| Compound | Space group | System | Method | Remark | Result |
|---|---|---|---|---|---|
| aminated (001) surface of monoclinic HfO₂ with 3.8 bridging NH₂ and 3.8 bridging OH groups per nm² | - | Si atom (bonded to 4 F, and to O of the surface) of intact adsorbed SiF4, coverage 0.95 × 10¹⁴ cm⁻² | PBEsol ΔSCF on r2SCAN+rVV10 geometries | its lab check passed, but had no case like this; the surface is metastable, as it has a lower form | Si 2p3/2 binding energy (referenced to the vacuum level of the adsorbate-free surface, calibrated to one measured line) 107.77 eV |
| amorphous oxide of In and Zn in the atomic ratio 2:1 | - | O atom (bonded to 2 In and 2 Zn; 3.61 Å from the defect) at an O vacancy (charge 0; the missing O was bonded to 3 In; nearest metals In at 1.7 Å, In at 2.3 Å, In at 2.5 Å, In at 3.0 Å and In at 3.2 Å) | LAK on r2SCAN geometries | such values missed their lab check; a learned potential made the glass; the structure isn't a minimum in HSE06; the sign means little, as η is near 1 | oxygen-17 quadrupolar coupling C_Q -1.68 MHz |
| hexagonal Ta₅N₆ | P6₃/mcm, no. 193 | Irᵢ diffusion | optB86b-vdW on r2SCAN geometries | not checked against measurements; may be a little too low, as the path may rely on the cell's periodic images | barrier to migration parallel to the (001) plane 2.95 eV; upper-bound activation energy for migration in three dimensions 4.07 eV; dissolution energy of Ir at the rate-limiting saddle point (reference: bulk iridium) 8.38 eV |
| α-alumina | R3̄c, no. 167 | Na_Al center, charge +1, spin 3/2, about C3 symmetry, nucleus: O with 4 Al at 1.84 to 2.04 Å, 2.77 Å from the atom with the most spin, mean of 3 alike | PBEsol on HSE06 geometries | the ground state is unsure | ¹⁷O isotropic hyperfine coupling constant -0.78 MHz; axial component of the ¹⁷O hyperfine tensor, (A∥ − A_iso)/2 -1.58 MHz; electric quadrupole interaction constant eQV_zz/h of O-17 1.43 MHz; site spin magnetisation (Voronoi-cell integration) 0.032 electrons |
| the reactant complex of the gas-phase protolysis RhF6 + PH3 → Rh(PH2)F5 + HF | - | quartet | ωB97M-V//ωB97X-D3(BJ) | not checked against measurements | H_rel (298 K, separated reactants as zero) -167.7 kJ/mol |
| β-Si₃N₄(0001) with 6.0 NH₂/nm² and 6.0 NH/nm² | - | band of the antisymmetric N-H stretch of hydrogen-bonded NH2 bonded to Si (one mode per cell) at the reacting site after the step N-H* + Si(nPr)(OMe)3 → N-Si(nPr)(OMe)2* + MeOH, supercell cross-section 1.5 nm² | PBEsol | the product may have lower forms | avg. bond length (stretching bonds) 1.024 Å |
| the reaction Mo(PF3)6(g) + 2/3 Si3H8(g) → MoSi2(s) + 6 PF3(g) + 8/3 H2(g) | - | - | rev-vdW-DF2 | this method missed its lab check, putting depositions too far uphill | reaction free energy at 200 °C with each gas at 1 bar -4.24 eV; reaction free energy at 300 °C with each gas at 1 bar -5.24 eV; reaction free energy at 400 °C with each gas at 1 bar -6.24 eV |
| gas-phase oxidative addition Ir(acac)(cod) + SiH₂Cl₂ → Ir(SiH₂Cl)(acac)(cod)Cl | - | acac: acetylacetonate, cod: 1,5-cyclooctadiene | ωB97X-D3(BJ) | - | charge on the iridium centre in the product by Hirshfeld partitioning 0.26 e |
| amorphous In-Ga-Zn oxide (In:Ga:Zn = 1:1:4) | - | O atom (of a hydroxyl; neighbours Zn at 2.04 Å (which has 5 O), Zn at 2.04 Å (4 O), Zn at 2.09 Å (4 O); H at 1.002 Å; 1.0 Å from the defect) at interstitial H (charge -1; as a hydroxyl; nearest metals Zn at 2.3 Å, Zn at 2.5 Å, Zn at 2.5 Å, Zn at 2.6 Å and Ga at 2.9 Å) | HSE06 ΔSCF on r2SCAN geometries | a learned potential made the glass; it may ionize in a larger cell; metals trap two of the electrons, and in HSE06 such forms are almost never as stable as charge +1; includes a lasting rearrangement of the glass; without the cell's charged background, about 0.2 eV higher per unit of positive charge | O 1s XPS binding energy shift vs. the mean over O atoms in the defect-free film 1.02 eV |
| P21/c Hf₀.₅Zr₀.₅O₂ with 6.25% of the cations replaced by Mg and 12.5% by Ta | - | fully relaxed Hf₁₃Zr₁₃Ta₄Mg₂O₆₄ supercell, one special quasi-random structure | r2SCAN+rVV10 | not checked against measurements | B_VRH 178 GPa; Hill-averaged shear modulus 95 GPa |
| V_O–2F complex near the o-Hf₀.₅Zr₀.₅O₂(100)/a-Al₂O₃ interface | - | 0.0 angstroms inside the Al₂O₃ (amorphous) from interface 1 | HSE06 | one site in one model; not checked against measurements | binding energy (positive if bound) relative to 2 separate atoms of interstitial F 6.0 Å into the orthorhombic Hf0.5Zr0.5O2 (Fermi level at the CBM of orthorhombic Hf0.5Zr0.5O2) 1.99 eV |
| product complex of the gas-phase protolysis Ru(MeCp)2 + HI → Ru(MeCp)I + MeCpH | - | singlet; MeCpH: 1-methylcyclopentadiene | r2SCAN-D4//ωB97X-D3(BJ) | not checked against measurements | H_rel (298 K, separated reactants as zero) -2.2 kJ/mol |
| Cl diffusion along the Σ27 (115)[1-10] symmetric tilt grain boundary in fcc Cu | - | - | r2SCAN | this method missed its lab check | energy of substitutional Cl relative to the lowest-energy Cl configuration there 0.00 eV; relative energy of the substitutional Cl–vacancy pair on Cu sites, referenced to the most stable Cl state there 0.24 eV; relative energy of the Cl interstitial or interstitialcy, referenced to the most stable Cl state there 0.58 eV |
| stibnite antimony trisulfide | Pnma, no. 62 | Asᵢ center | r2SCAN+rVV10 with HSE06 band edges | a lower state may be missing; a charge may not be stable; an unsure finite-size correction | (5+/3+) defect level above the top of the valence band 0.19 eV; (5+/3+) defect level below the bottom of the conduction band 1.64 eV |
| tetragonal ordered Mg₀.₅Zn₀.₅Se | P4̄m2, no. 115 | Taᵢ center, ordered alloy | DD-RSH-CAM | a lower state may be missing; spin-orbit coupling matters here, and is left out; less sure for a partly filled d or f shell; a charge may not be stable; an unsure finite-size correction; this method missed its lab check | (5+/4+) defect level above the top of the valence band 0.06 eV; (5+/4+) defect level below the bottom of the conduction band 3.70 eV |
| P at a subsurface interstitial site of the Co/Si-terminated CoSi₂(110) surface | - | energetically most favourable site 2.15–4.3 Å into the slab, at 1.2 P atoms per square nanometre | r2SCAN+rVV10 on rescaled rev-vdW-DF2 geometries | the same calculation in rev-vdW-DF2 missed its lab check on pure metals | absorption energy of P relative to PH₃(g) − 3/2 H₂(g) (negative = exothermic) 2.63 eV; energy referenced to phosphorus adsorbed on the surface 3.70 eV |